With G₀W₀@r²SCAN, we obtain for monoclinic Sr2BiFeO6 (C2/m, #12) a smallest same-spin direct gap from G0W0 on top of r²SCAN of 1.28 eV, an exchange splitting of the conduction band minimum from G0W0 on top of r2SCAN of 0.00 eV, a r2SCAN+G0W0 band gap of 1.28 eV and a valence band edge spin splitting (G0W0 on r2SCAN) of 0.00 eV.